MgLiP (#129) by DFT-PBEsol -> lowest ω_opt(Γ) (< 0 if imaginary) 161.0 1/cm
FeAlGe (I4mm) by DFT-r2SCAN -> ΔE_f -0.04 eV per atom